DFT results

## orthorhombic barium metaniobate in C222_1, no. 20
r2SCAN results
density: 5.61 g/cm3
energy relative to competing phases: 7 meV atom⁻¹
cohesive energy: 6.66 eV/atom
lab value: BaNb2O6 (phase not stated): density = 5.44 g/cm³

## Sc15VReRu8Pt7 in R3m, no. 160
PBEsol results
density: 9.89 g/cm3
energy relative to competing phases: 82 meV atom⁻¹
DOS at the Fermi level: 0.24 per eV per atom

## CsKCa6Ge2As2 in P2/m, no. 10
r2SCAN results
density: 2.88 g/cm3
energy relative to competing phases: 47 meV atom⁻¹
cohesive energy: 3.14 eV/atom

## Tl2Zr4Te5 in R3m, no. 160, spin-unpolarized
r2SCAN+rVV10 results
density: 8.03 g/cm3
cohesive energy: 4.59 eV/atom
DOS at the Fermi level: 0.423 per eV per atom

## Pb6Y2HfSn2Te13 in P-1, no. 2
r2SCAN+rVV10 results
density: 7.02 g/cm3
energy relative to competing phases: 39 meV atom⁻¹
cohesive energy: 3.79 eV/atom

## PbMgMo3O12 in P2_1/c, no. 14
r2SCAN results
density: 4.04 g/cm3
energy relative to competing phases: 54 meV atom⁻¹
cohesive energy: 5.28 eV/atom

## MnTiO4 in P-42_1m, no. 113
r2SCAN+U results
density: 4.68 g/cm3
energy relative to competing phases: 22 meV atom⁻¹

## TiW2Sn in P4/nmm, no. 129
r2SCAN results
density: 11.82 g/cm3
energy relative to competing phases: 171 meV atom⁻¹
cohesive energy: 5.98 eV/atom
DOS at the Fermi level: 0.62 per eV per atom

## ThV2SiCP in P4/mmm
r2SCAN results
density: 7.62 g/cm3
energy relative to competing phases: 186 meV atom⁻¹
cohesive energy: 5.97 eV/atom
DOS at the Fermi level: 0.46 per eV per atom

## Pt5Ga3 in Pmma
r2SCAN results
density: 16.21 g/cm3
energy relative to competing phases: 48 meV atom⁻¹
cohesive energy: 5.18 eV/atom
DOS at the Fermi level: 0.23 per eV per atom

## IrIn20Sb19 in I-4, no. 82
r2SCAN+rVV10 results
density: 5.83 g/cm3
energy relative to competing phases: 73 meV atom⁻¹
cohesive energy: 2.98 eV/atom

## LiSr3AlSb2Se2 in P2_1/c, no. 14
r2SCAN+rVV10 results
density: 4.45 g/cm3
energy relative to competing phases: -3 meV atom⁻¹
cohesive energy: 3.97 eV/atom

## Y7TiW7SiO32 in P1, no. 1
r2SCAN+U results
density: 7.04 g/cm3

## ordered Hg0.0625Zn0.9375 in P-6m2, no. 187
r2SCAN+rVV10 results
density: 8.26 g/cm3
energy relative to competing phases: 33 meV atom⁻¹
cohesive energy: 1.59 eV/atom
DOS at the Fermi level: 0.20 per eV per atom

## Nb5Au2Zn in Pmm2, no. 25
r2SCAN results
density: 11.09 g/cm3
energy relative to competing phases: 92 meV atom⁻¹
cohesive energy: 5.11 eV/atom
DOS at the Fermi level: 0.76 per eV per atom

## Zr2Ni3Si4 in Cmce
r2SCAN results
density: 6.43 g/cm3
energy relative to competing phases: 10 meV atom⁻¹
cohesive energy: 5.69 eV/atom
DOS at the Fermi level: 0.35 per eV per atom